Simulation summary

Compound  Symmetry  System  Functional  Remark  Result  measured
Cd<sub>3</sub>Se<sub>2</sub>S  Cc, No. 9  (010) surface  r2SCAN meta-GGA  -  surface energy σ 0.39 J m⁻²  -
TiNiLi<sub>2</sub>O<sub>4</sub>  P2/m, No. 10  -  r2SCAN+U  -  bulk modulus 131 GPa  -
olivine-type Ca<sub>2</sub>GeS<sub>4</sub>  -  -  r2SCAN meta-GGA  -  theoretical smallest valence-to-conduction band separation at the same k-point 2.98 eV  -
AuHf  P4/mmm, No. 123  -  r2SCAN meta-GGA  -  bulk modulus 156 GPa  -
Ba<sub>5</sub>O<sub>13</sub>As<sub>3</sub>  P6<sub>3</sub>/m, No. 176  -  r2SCAN meta-GGA  -  ΔH<sub>f</sub> -2.45 eV/atom  -
KO<sub>3</sub>  I4/mcm, No. 140  -  r2SCAN meta-GGA  -  frequency of the lowest-lying optic mode at the zone centre 68 1/cm  -
Bi₂MgSnO₆ (bismuth magnesium tin oxide)  P2₁/c  temperature: 300  HSE06 hybrid DFT  -  κ<sub>L</sub>,c (300 K, BTE, HSE06) 1.32 W/(m·K)  -
MnNiLiO<sub>4</sub>  Imma, No. 74  -  Boltzmann equation in r2SCAN+U  -  relative contribution of phonon coherences to the lattice thermal conductivity at 300 K (BTE, r2SCAN+U) 1.80 %; r2SCAN+U average phonon linewidth-to-frequency ratio at 300 K 0.8 %  -
Li2MgZrO4  I-4m2  -  HSE06 hybrid DFT  -  average volume per atom 9.9 Å3/atom  -
GaCu<sub>2</sub>Sc<sub>3</sub>  P-3m1, No. 164  (01-14) surface  r2SCAN meta-GGA  -  WF 3.82 eV  -
MnZnTeO<sub>6</sub>  P-31c, No. 163  -  Boltzmann equation in r2SCAN+U  -  relative contribution of phonon coherences to the lattice thermal conductivity at 300 K (BTE, r2SCAN+U) 3.42 %; mean relative phonon linewidth at 300 K (BTE, r2SCAN+U) 1.36 %  -
Hf<sub>3</sub>As<sub>2</sub>  Pnma, No. 62  -  r2SCAN, for the best-conducting or the mean polarisation  above a zero of ε1 at 0.73 eV that is too damped to count  lowest plasmon energy for the most conductive or the average polarisation 19.49 eV  -
MnCuCl<sub>3</sub>  C2/m, No. 12  (001) surface  r2SCAN+U+rVV10  -  ionisation energy 5.87 eV  -
VZn<sub>2</sub>O<sub>4</sub>  Imma, No. 74  -  r2SCAN meta-GGA  -  bulk modulus 182 GPa  -
Ca5Te4Se  I-4m2  -  HSEsol  -  theoretical smallest valence-to-conduction band separation at the same k-point 3.15 eV; bandgap calculated with spin–orbit coupling (SOC) 2.93 eV; crystal density 3.60 g/cm3; E<sub>hull</sub> (compound itself excluded from the hull) 288 meV per atom  -
WY<sub>2</sub>O<sub>6</sub>  P2/c, No. 13  -  a fit to the RPA's screening (on r2SCAN's bands)  -  inverse screening length μ 1.43 Å⁻¹  -
CrTiVSe4  Cm  -  r2SCAN meta-GGA  -  phonon MFP at 50% of cumulative κ<sub>L</sub> at 300 K from the Boltzmann transport equation with r2SCAN 36.5 nm; 4-phonon to total scattering rate ratio for heat-carrying modes (phonon BTE, r2SCAN, 300 K) 3.9 %  -
Ga<sub>4</sub>GeAs<sub>2</sub>Te  I-42m, No. 121  -  r2SCAN+rVV10  -  crystal density 5.37 g/cm3; E<sub>hull</sub> (compound itself excluded from the hull) 15 meV per atom; cohesive energy of the solid 3.41 eV/atom  -
Ni<sub>2</sub>ScSi<sub>2</sub>  I4/mmm, No. 139  -  r2SCAN meta-GGA  -  r2SCAN resistivity of a square wire of width 8 nm at 300 K, including any spin-orbit correction 17.8 μΩ cm; electron transport relaxation time τ<sub>tr</sub> at 300 K (Drude model, r2SCAN, incl. any SOC correction) 11.6 fs; Ziman resistivity ρ<sub>e</sub>-ph at T = 77 K (r²SCAN plus SOC correction, if any) 1.99 μΩ cm; r2SCAN plasma energy including any spin-orbit correction 5.12 eV; d ln ρ<sub>e</sub>-ph/dT at T = 300 K (r2SCAN, SOC-corrected where applicable) 0.387 % per K; resistivity anisotropy ρ<sub>max</sub>/ρ<sub>min</sub> (r2SCAN, with any spin-orbit correction) 1.88  -
Al<sub>3</sub>Au<sub>2</sub>La  P6/mmm, No. 191  -  r2SCAN meta-GGA  -  crystal density 8.63 g/cm3; E<sub>hull</sub> (compound itself excluded from the hull) 46 meV per atom; cohesive energy of the solid 4.30 eV/atom; density of states at the Fermi energy 0.28 per eV per atom  -
Ni4CoO8  C2/m  -  HSE06 hybrid DFT  -  ΔH<sub>f</sub> -1.00 eV/atom  -
Si<sub>2</sub>Se  Cmcm, No. 63  -  HSE06, intrinsic part, bands filled at 300 K  -  σ<sub>SH</sub> (HSE06) 0 ħ/e S/cm; collinear spin Hall conductivity from HSE06 with spins parallel to the spin current 0 ħ/e S/cm  -
β-Mg<sub>3</sub>As<sub>2</sub>  P-3m1, No. 164  -  HSE06 hybrid DFT  -  theoretical smallest valence-to-conduction band separation at the same k-point 1.73 eV  Mg3As2 (cubic, Ia-3): band gap 2.6 eV
ZnYAsO  P4/nmm, No. 129  -  r2SCAN meta-GGA  -  crystal density 5.91 g/cm3; E<sub>hull</sub> (compound itself excluded from the hull) -24 meV per atom; cohesive energy of the solid 4.85 eV/atom  -